First-principles data

orthorhombic InZr3N5 (Cmcm) / PET-MAD, harmonic, on a structure that the potential relaxed and DFT didn't / lowest zone-center optical phonon frequency (MLIP, imaginary shown as negative): 55 cm-1 / highest zone-centre mode wavenumber from an ML force field neglecting LO/TO splitting: 709 cm-1 / phonon ω_min over cell-doubling q (ML potential, < 0 if imaginary): 36 cm-1 / imaginary soft-mode frequency from an ML potential (most negative value, 0 if none): 0 cm-1 / maximum phonon frequency (machine-learning potential): 715 cm-1 / MLIP-predicted mean phonon wavenumber: 350 cm-1
cubic ordered FeGa0.25Al0.75 (Im-3m) / GGA-PBEsol / D_calc: 6.74 g/cm^3 / energy relative to the most stable decomposition products: 13 meV per atom / DOS at the Fermi level: 1.02 per eV per atom
triclinic SrTaSO7 (P-1) / r²SCAN / D_calc: 4.82 g/cm^3 / energy relative to the most stable decomposition products: 81 meV per atom / cohesive energy: 5.72 eV per atom
rhombohedral LiSn2As2 (R3m) / rev-vdW-DF2 / formation energy: -0.2 eV per atom